Relaxed structures from a DFT study of these cases:
- the reaction Al* + F* + Hacac(g) → Al(acac)* + HF(g) at a top Al atom (originally bonded to 3 F and 3 O) on fluorinated α-Al2O3(0001), with 10.2 F per nm²
- the reaction Al(acac)* + 2 F* → Al vacancy + AlF2(acac)(g) at a top Al atom (originally bonded to 3 F and 3 O) on fluorinated α-Al2O3(0001), with 10.2 F per nm²
- the reaction Al* + 3 F* → Al vacancy + AlF3(g) at a top Al atom (originally bonded to 3 F and 3 O) on fluorinated α-Al2O3(0001), with 10.2 F per nm²
- the reaction Al* + 3 F* + Hacac(g) → Al vacancy + AlF2(acac)(g) + HF(g) at a top Al atom (originally bonded to 3 F and 3 O) on fluorinated α-Al2O3(0001), with 10.2 F per nm²
- the reaction Al* + F* + Sn(acac)2(g) → Al(acac)* + SnF(acac)(g) at a top Al atom (originally bonded to 3 F and 3 O) on fluorinated α-Al2O3(0001), with 10.2 F per nm²
- the reaction Al* + 3 F* + Sn(acac)2(g) → Al vacancy + AlF2(acac)(g) + SnF(acac)(g) at a top Al atom (originally bonded to 3 F and 3 O) on fluorinated α-Al2O3(0001), with 10.2 F per nm²
- a top Al atom (originally bonded to 3 F and 3 O) carrying 1 acac (the surface has 1 F fewer) on fluorinated α-Al2O3(0001), with 10.2 F per nm²

They can include metastable forms and reference structures, such as a clean host or a free molecule. Learned potentials proposed many of the starting structures, and made any amorphous part.

A slab (Al56C5F27H7O72), relaxed in r2SCAN+rVV10 with the first 42 atoms held:
167
Lattice="12.5758 0 0 -6.2879 10.891 0 0 0 30" pbc="T T F"
F 8.126 1.446 6.001
F 3.639 3.002 6.001
F -0.848 4.56 6
F 7.23 6.113 6.001
F 2.74 7.672 6
F -1.755 9.225 6
F 6.331 10.783 6
Al 0.031 0.167 7.603
Al 8.114 1.724 7.604
Al 3.624 3.28 7.603
Al -0.867 4.836 7.604
Al 7.217 6.391 7.604
Al 2.726 7.947 7.604
Al -1.766 9.503 7.603
F 8.436 0.029 8.319
F 3.944 1.584 8.319
F -0.547 3.14 8.318
F 7.538 4.697 8.318
F 3.046 6.253 8.318
F -1.445 7.808 8.318
F 6.639 9.364 8.318
O 11.106 0.622 8.385
O 1.325 1.072 8.357
O 6.614 2.178 8.385
O 9.409 2.628 8.357
O 2.123 3.734 8.385
O 4.918 4.184 8.357
O -2.368 5.29 8.385
O 0.427 5.74 8.357
O 5.716 6.846 8.385
O -4.065 7.295 8.357
O 1.225 8.402 8.385
O 4.02 8.852 8.357
O -3.267 9.957 8.384
O -0.472 10.407 8.357
Al 5.508 1.033 9.221
Al 1.017 2.589 9.221
Al 9.102 4.145 9.221
Al 4.61 5.701 9.221
Al 0.118 7.257 9.221
Al -4.372 8.813 9.221
Al 3.712 10.369 9.221
Al 2.672 0.477 9.541
Al 10.749 2.033 9.532
Al -2.727 6.693 9.541
Al 5.359 8.244 9.536
Al 0.867 9.807 9.541
Al 6.249 3.582 9.55
Al 1.765 5.133 9.551
O 4.299 0.108 10.477
O 6.815 0.521 10.495
O 9.611 0.902 10.463
O -0.204 1.674 10.454
O 2.327 2.085 10.489
O 5.124 2.452 10.485
O 7.877 3.227 10.46
O 10.413 3.645 10.483
O 0.625 4.014 10.48
O 3.385 4.78 10.468
O 5.914 5.196 10.476
O 8.714 5.571 10.474
O -1.108 6.341 10.471
O 1.419 6.754 10.49
O 4.221 7.123 10.468
O 6.99 7.887 10.458
O -3.061 8.307 10.486
O -0.267 8.688 10.481
O 2.495 9.437 10.467
O 5.02 9.854 10.473
O -4.749 10.237 10.457
Al 0.027 0.015 11.251
Al 8.089 1.576 11.289
Al 3.607 3.127 11.335
Al -0.89 4.688 11.311
Al 7.185 6.228 11.301
Al 2.714 7.77 11.298
Al -1.781 9.351 11.292
Al 0.904 2.606 11.83
Al 8.946 4.182 11.819
Al 4.466 5.685 11.829
Al -0.011 7.248 11.825
Al -4.48 8.795 11.805
Al 3.585 10.345 11.783
Al 5.381 1.054 11.86
O 8.389 0.144 12.638
O 11.188 0.481 12.569
O 1.082 0.945 12.625
O 9.191 2.531 12.602
O 4.697 4.056 12.635
O 0.2 5.606 12.638
O 5.769 6.731 12.617
O 8.307 7.153 12.633
O 1.279 8.305 12.642
O 3.798 8.703 12.645
O 6.581 9.455 12.605
O -3.198 9.854 12.622
O 3.861 1.673 12.672
O 6.7 2.051 12.673
O -0.63 3.225 12.675
O 2.187 3.613 12.651
O 7.435 4.801 12.655
O -2.306 5.144 12.672
O 2.956 6.361 12.669
O -1.513 7.92 12.67
O -0.675 10.289 12.719
Al 10.764 2.06 13.391
Al 5.453 8.314 13.536
Al 0.97 9.908 13.527
Al 2.673 0.56 13.565
Al -2.672 6.783 13.619
Al 6.282 3.667 13.67
Al 1.805 5.202 13.653
Al 6.227 10.82 13.826
Al 8.063 1.634 13.907
Al -0.956 4.661 13.932
Al 7.109 6.234 13.893
Al 2.603 7.781 13.895
Al -1.887 9.33 13.883
Al 3.516 3.105 13.956
F 7.022 0.406 14.713
O 9.659 1.138 14.712
F 5.083 2.74 14.742
F 8.696 5.688 14.703
O 6.796 7.778 14.721
O -3.018 8.248 14.746
O 5.083 9.705 14.667
F -2.262 10.816 14.734
O -0.436 1.413 14.833
O 2.416 1.962 14.764
O 7.71 3.123 14.806
F 0.578 4.281 14.761
O 3.184 4.657 14.783
O 5.999 5.147 14.77
O -1.322 6.198 14.78
O 1.484 6.698 14.758
F 4.154 7.242 14.828
O 2.293 9.327 14.793
O 10.544 3.493 14.91
F -0.34 8.838 14.858
O -4.865 10.542 14.891
Al 3.613 10.344 15.279
Al 4.48 5.548 15.514
Al -0.031 7.118 15.497
Al -4.548 8.804 15.459
Al 8.924 3.993 15.722
Al 1.164 1.341 15.782
Al 10.837 1.96 16.015
F 10.503 0.227 16.773
F 9.5 2.613 16.932
O -0.157 2.322 16.983
F 8.753 4.973 17.049
F 4.414 5.764 17.143
F -0.043 7.248 17.139
F -4.588 8.884 17.11
O 2.03 0.95 17.306
H -0.801 4.836 17.726
C 0.169 2.991 18.086
C 2.172 1.607 18.386
C -0.751 4.068 18.507
H -1.77 3.691 18.63
H 4.23 1.297 18.692
C 1.321 2.671 18.76
C 3.299 1.183 19.254
H -0.418 4.539 19.427
H 3.192 0.115 19.46
H 1.559 3.23 19.652
H 3.354 1.748 20.18

A slab (Al56C5F27H7O72), relaxed in r2SCAN+rVV10 with the first 42 atoms held:
167
Lattice="12.5758 0 0 -6.2879 10.891 0 0 0 30" pbc="T T F"
F 8.126 1.446 6.001
F 3.639 3.002 6.001
F -0.848 4.56 6
F 7.23 6.113 6.001
F 2.74 7.672 6
F -1.755 9.225 6
F 6.331 10.783 6
Al 0.031 0.167 7.603
Al 8.114 1.724 7.604
Al 3.624 3.28 7.603
Al -0.867 4.836 7.604
Al 7.217 6.391 7.604
Al 2.726 7.947 7.604
Al -1.766 9.503 7.603
F 8.436 0.029 8.319
F 3.944 1.584 8.319
F -0.547 3.14 8.318
F 7.538 4.697 8.318
F 3.046 6.253 8.318
F -1.445 7.808 8.318
F 6.639 9.364 8.318
O 11.106 0.622 8.385
O 1.325 1.072 8.357
O 6.614 2.178 8.385
O 9.409 2.628 8.357
O 2.123 3.734 8.385
O 4.918 4.184 8.357
O -2.368 5.29 8.385
O 0.427 5.74 8.357
O 5.716 6.846 8.385
O -4.065 7.295 8.357
O 1.225 8.402 8.385
O 4.02 8.852 8.357
O -3.267 9.957 8.384
O -0.472 10.407 8.357
Al 5.508 1.033 9.221
Al 1.017 2.589 9.221
Al 9.102 4.145 9.221
Al 4.61 5.701 9.221
Al 0.118 7.257 9.221
Al -4.372 8.813 9.221
Al 3.712 10.369 9.221
Al 2.672 0.477 9.54
Al 10.751 2.033 9.537
Al 6.25 3.583 9.545
Al -2.726 6.693 9.539
Al 5.359 8.246 9.537
Al 0.867 9.806 9.539
Al 1.763 5.132 9.553
O 4.302 0.104 10.469
O 6.818 0.518 10.489
O 9.616 0.904 10.472
O -0.205 1.671 10.467
O 2.324 2.083 10.49
O 5.126 2.452 10.474
O 7.878 3.228 10.455
O 10.413 3.644 10.488
O 0.621 4.01 10.487
O 3.384 4.779 10.465
O 5.913 5.198 10.471
O 8.715 5.572 10.472
O -1.108 6.336 10.472
O 1.419 6.751 10.487
O 4.219 7.126 10.466
O 6.987 7.893 10.458
O -3.061 8.306 10.481
O -0.266 8.683 10.476
O 2.497 9.441 10.464
O 5.019 9.865 10.487
O -4.749 10.241 10.465
Al 0.032 0.017 11.277
Al 8.084 1.577 11.287
Al 3.61 3.123 11.327
Al -0.894 4.688 11.324
Al 7.184 6.231 11.295
Al 2.71 7.775 11.292
Al -1.779 9.344 11.286
Al 5.388 1.044 11.844
Al 0.899 2.608 11.84
Al 8.942 4.184 11.815
Al 4.464 5.688 11.824
Al -0.011 7.236 11.823
Al -4.484 8.797 11.807
Al 3.592 10.355 11.791
O 8.389 0.139 12.642
O 11.193 0.506 12.624
O 3.875 1.671 12.643
O 9.176 2.532 12.599
O 4.698 4.057 12.624
O 7.428 4.808 12.636
O 0.198 5.596 12.64
O 5.767 6.738 12.608
O 8.306 7.156 12.628
O 1.281 8.295 12.626
O 3.8 8.711 12.645
O 6.582 9.475 12.618
O -3.188 9.844 12.61
O 1.08 0.958 12.657
O 6.699 2.042 12.652
O -0.633 3.211 12.706
O 2.191 3.606 12.656
O -2.305 5.132 12.68
O 2.955 6.356 12.663
O -1.514 7.907 12.665
O -0.672 10.277 12.7
Al 10.719 2.092 13.416
Al 2.709 0.549 13.526
Al 5.454 8.324 13.531
Al 0.962 9.894 13.518
Al 6.281 3.668 13.646
Al -2.669 6.769 13.622
Al 1.804 5.19 13.659
Al 8.048 1.624 13.904
Al 3.537 3.106 13.947
Al 7.105 6.233 13.88
Al 2.596 7.765 13.882
Al -1.878 9.311 13.876
Al 6.226 10.853 13.881
Al -0.957 4.647 13.962
F 7.019 0.395 14.708
O 9.671 1.117 14.716
O 2.494 1.924 14.749
F 5.101 2.733 14.718
F 8.689 5.69 14.682
O 6.79 7.771 14.717
O -3.009 8.234 14.748
O 5.09 9.706 14.686
F -2.231 10.8 14.713
O 7.689 3.134 14.752
F 0.586 4.268 14.764
O 3.195 4.651 14.782
O 5.995 5.148 14.757
O -1.317 6.193 14.79
O 1.484 6.684 14.753
F 4.155 7.252 14.805
F -0.331 8.83 14.826
O 2.273 9.303 14.776
O 10.526 3.469 14.929
O -4.812 10.508 14.863
O -0.374 1.403 15.08
Al 3.586 10.31 15.256
Al 4.483 5.558 15.504
Al -0.023 7.111 15.511
Al -4.541 8.776 15.45
Al 8.868 3.987 15.727
Al 1.309 1.235 15.762
Al 10.729 1.952 16.102
F 9.213 2.562 16.819
O 10.37 0.156 16.858
F 8.724 5.013 17.019
F 4.435 5.901 17.114
F 0.012 7.371 17.131
F -4.69 8.911 17.092
F 1.519 1.248 17.392
H 5.061 8.564 17.421
O -0.935 2.449 17.575
H 3.39 8.787 17.961
C 4.603 10.541 17.979
C 4.426 9.083 18.151
C -0.688 1.819 18.652
C 11.553 0.455 18.864
H 4.724 8.746 19.139
H 0.99 2.883 19.313
C 0.016 2.587 19.707
H 5.626 10.886 19.771
H -0.543 3.504 19.904
H 0.147 2.02 20.623
